Compound; Method; Remark; Activation energy (E_a) relative to the adsorbed reactant state [eV]
bond scission of adsorbed Ta(CH3)3Cl2 that gives Ta(CH3)2Cl2* and CH3* on the Al-terminated (110) surface of Al3Ta; optB88-vdW//rev-vdW-DF2; "the same calculation in rev-vdW-DF2 missed its lab check; an adsorbed state has a lower form, perhaps behind a barrier; DFT didn't follow the whole path"; 0.38